Simulation summary

- free-standing (100) slab of monoclinic (P21/c) HfO2 with 6 cation layers, 1 O adsorbed as peroxide per 27 Å² cell on each surface: r2SCAN+rVV10 (remark: not checked against measurements) surface energy (mean of both faces, relative to the crystal and free O2 at 0 K) 2.44 J/m2, energy relative to the bulk monoclinic (P21/c) phase and free O2 at 0 K 690.5 meV per cation, energy change from the bare film (per O added as a peroxide, taking up O2, negative if favorable) 0.405 eV, magnitude of the difference between its faces' vacuum levels 0.91 eV, change in ionisation energy from the bare film (from the bulk band edge, mean of both faces) 0.65 eV